Task: estimate the PET-MAD-S 1.6 (machine-learned potential) result for InBAl3N5 in No. 160 (remark: doubtful: the cell is unstable against strain in DFT).
Answer: elastic constant C11 214.9 GPa, elastic constant C12 232.2 GPa, elastic constant C13 94.79 GPa, elastic constant C33 494.4 GPa and elastic constant C44 75.60 GPa

Task: estimate the PET-OMAD-S (machine-learned potential) result for CsLiS in No. 166.
Answer: elastic constant C11 20.09 GPa, elastic constant C12 4.12 GPa, elastic constant C13 -0.29 GPa, elastic constant C33 -0.58 GPa and elastic constant C44 -0.05 GPa

Q: What does PET-OMAD-S (machine-learned potential) give for LaAsO4 in I41/a?
A: The elastic constant C11 is 169.7 GPa, the elastic constant C12 is 195.0 GPa, the elastic constant C13 is 74.51 GPa, the elastic constant C33 is 153.4 GPa and the elastic constant C44 is 24.55 GPa.

Task: estimate the PBEsol result for NaAlS2 in No. 166 (remark: doubtful: the cell is unstable against strain in DFT).
Answer: elastic constant C11 100.7 GPa, elastic constant C12 28.72 GPa, elastic constant C13 16.13 GPa, elastic constant C33 176.2 GPa and elastic constant C44 -23.46 GPa

Q: What does PET-MAD-S 1.6 (machine-learned potential) give for SrMg2As2 in No. 139?
A: The elastic constant C11 is 109.3 GPa, the elastic constant C12 is 13.49 GPa, the elastic constant C13 is 17.77 GPa, the elastic constant C33 is 87.80 GPa and the elastic constant C44 is -1.47 GPa.

Task: estimate the PET-OMat-S (machine-learned potential) result for Ag4RhNi in No. 97.
Answer: elastic constant C11 112.5 GPa, elastic constant C12 115.5 GPa, elastic constant C13 78.39 GPa, elastic constant C33 183.4 GPa and elastic constant C44 28.78 GPa

Q: What does PBEsol give for LiBrF2 in P63/mmc (remark: doubtful: the cell is unstable against strain in DFT)?
A: The elastic constant C11 is 44.48 GPa, the elastic constant C12 is 26.64 GPa, the elastic constant C13 is 20.81 GPa, the elastic constant C33 is 120.8 GPa and the elastic constant C44 is -27.93 GPa.

Q: What does PET-OMat-S (machine-learned potential) give for Nb4Cr in No. 87?
A: The elastic constant C11 is 208.5 GPa, the elastic constant C12 is 184.9 GPa, the elastic constant C13 is 145.1 GPa, the elastic constant C33 is 262.0 GPa and the elastic constant C44 is -6.53 GPa.

Task: estimate the LDA result for CsZnSb in No. 216 (remark: doubtful: the cell is unstable against strain in DFT).
Answer: elastic constant C11 74.27 GPa, elastic constant C12 6.89 GPa and elastic constant C44 -22.31 GPa

Q: What does PET-OMat-S (machine-learned potential) give for Ti2TaCu in No. 123 (remark: doubtful: the cell is unstable against strain in DFT)?
A: The elastic constant C11 is 128.0 GPa, the elastic constant C12 is 154.5 GPa, the elastic constant C13 is 117.0 GPa, the elastic constant C33 is 130.5 GPa and the elastic constant C44 is 69.32 GPa.

Task: estimate the PBEsol result for KRbLiVTe4 in No. 82 (remark: doubtful: the cell is unstable against strain in DFT).
Answer: elastic constant C11 29.37 GPa, elastic constant C12 12.76 GPa, elastic constant C13 8.61 GPa, elastic constant C33 17.52 GPa and elastic constant C44 0.73 GPa

Task: estimate the PBEsol result for In2Ga2NAs3 in R3m (remark: doubtful: the cell is unstable against strain in DFT).
Answer: elastic constant C11 31.80 GPa, elastic constant C12 110.4 GPa, elastic constant C13 44.20 GPa, elastic constant C33 140.8 GPa and elastic constant C44 25.92 GPa